- BaF5Ga in C2/c: GGA-PBEsol electron band mass 0.60 m_0
- In3GaAl2P6 in C222: GGA-PBEsol electron band mass 0.14 m_0
- BeCd4Te5 in Imm2: mBEEF electron band mass 0.12 m_0
- Hg3Pb3S5Se in Cm: GGA-PBEsol electron band mass 0.37 m_0
- Li2MgO4Ti in I-4m2: HSE (remark: doubtful) electron band mass 0.75 m_0
- Pt2S3Se in C2/m: r2SCAN+D3(BJ) (remark: doubtful) electron band mass 0.59 m_0
- Ce2OS3 in Pn-3m: GGA-PBEsol (remark: doubtful) electron band mass 1.55 m_0
- GaS in C2/m, sheet, 2 layers thick: r2SCAN+D3(BJ) electron band mass 0.31 m_0
- SnZrO3 in R-3: TASK (remark: doubtful) electron band mass 1.52 m_0
- IrPTe in Pmn21: TPSS electron band mass 0.48 m_0
- AgAsLi2S4 in I-42m: r2SCAN+rVV10 electron band mass 0.60 m_0
- Ba5SSe4 in Immm: r²SCAN (remark: doubtful) electron band mass 0.43 m_0
- I2Mg in P3m1: PBEsol+D3(BJ) (remark: doubtful) electron band mass 0.63 m_0
- SrPbSe2 in R-3m: GGA-PBEsol electron band mass 0.20 m_0
- MnPtS4 in P2/m: SCAN+rVV10 electron band mass 0.42 m_0
- Ba2Ge6Te7Se in Cm: GGA-PBEsol electron band mass 0.34 m_0
- Ge5PbSe5SnTe2 in Imm2: r²SCAN (remark: doubtful: the gap is so narrow that the bands may be inverted) electron band mass 0.17 m_0
- Zn5S2SeTe2 in R3m: HISS+SOC electron band mass 0.17 m_0
- CdNa2O4Ti in I-4: MS-PBEl electron band mass 0.66 m_0
- As2Ga5P2Sb in C2: PBEsol+D3(BJ) electron band mass 0.06 m_0
- GaKSe2 in C2/c: AM05 electron band mass 0.26 m_0
- CSi in R3m, sheet, 3 layers thick: TASK electron band mass 0.40 m_0
- GaAlB2P4 in Cm: BEEF-vdW electron band mass 0.39 m_0
- SnTeS4 in Pmn21, sheet, 1 layer: rVV10 electron band mass 0.46 m_0
- Cs4Rb4SeTe3 in I4mm: GGA-PBEsol electron band mass 0.31 m_0
- Ba3O4Pb in Amm2: r2SCAN+D3(BJ) electron band mass 0.99 m_0
- GaInLa2O6 in C2/m: AM05 electron band mass 0.43 m_0
- Ba2Bi2O2Te3 in C2/m: optPBE-vdW (remark: doubtful) electron band mass 0.27 m_0
- Al4Ga2PN5 in C2: rMS-RPBEl electron band mass 0.31 m_0
- AgAl2CuSe4 in I-42m: DFT-LDA electron band mass 0.09 m_0
- F3Fr2HNi in Fmm2: HLE17 electron band mass 3.50 m_0
- BiO4Sc in P2/c: r2SCAN-L electron band mass 0.40 m_0